Calculated properties

Al2 La4 Zn1 in R-3m, (10-11) face, 4.5 Å thick film by HISS → calculated band gap Eg 0.0 eV
Fe3 Ni1 in R-3m by hybrid DFT (HSE06) → DOS near EF (about ±0.2 eV) 0.349 states/eV per atom, spin polarization ratio near the Fermi energy -37.17 %, largest local magnetic moment (spin contribution) 3.065 μ_B
Am1 Cl3 in P63/m by PBEsol+U → largest local magnetic moment (spin contribution) 6.123 μ_B
Se4 Ti5 in I4/m, (110) face, 6.8 Å thick film by DFT (PBEsol) → E_surf 0.6 J m⁻²
Pd3AuBi2Sb6 in R-3, (0001) surface, 3.7 Å film by DFT (PBEsol) → E_surf 0.5 J m⁻²
Ir4CuAl5 in P4/mmm by DFT (r2SCAN) → ΔHf -0.9 eV per atom
ordered Mg0.5Zn0.5Ag in Fm-3m, (110) face, 9.0 Å thick film by r2SCAN+SOC (remark: doubtful: it includes the strain energy of another functional's geometry) → E_surf 1.0 J m⁻²
antifluorite Na2Se in Fm-3m by evGW0@r2SCAN → calculated largest energy gap near the Fermi level 4.040 eV, calculated electronic gap between occupied and empty levels 4.040 eV
Sn2 Sr1 Te3 in P-3m1, (11-20) face, 9.0 Å thick film by HISS → valence band maximum below the vacuum level 4.7 eV
D022 NbAl3 in I4/mmm, Be substituting for Al (site 1 of 2), 6.67% Be by PBEsol+DMFT → maximum long-time d-shell magnetic moment in the paramagnetic phase 0.115 μ_B, maximum instantaneous local moment of a d shell 1.712 μ_B
Al2 In1 N4 Y1 in P3m1, oxygen-on-nitrogen substitution (next to 3 In and 1 Y), with 6.25% oxygen and +3% equibiaxial strain parallel to (0001) in the ordered crystal's frame by TASK → calculated largest energy gap near the Fermi level 1.864 eV, calculated electronic gap between occupied and empty levels 0.000 eV
Co2 Fe3 Ni4 Pt3 in Pm, neutral nickel vacancy (next to 2 Co, 4 Fe and 6 Ni), pure-element reservoirs, 24-atom supercell by DFT (r2SCAN) (remark: doubtful: it includes the strain energy of another functional's geometry) → ΔEf 2.0 eV